Computed values

r2SCAN gives Re at the Σ9 (114)[1-10] symmetric tilt grain boundary in bcc W (one solute atom per 0.85 nm²) (remark: not checked against measurements) a segregation energy to the free surface, referenced to a substitutional solute in bulk W, most favourable site on either fracture surface (negative favours segregation) of -0.42 eV.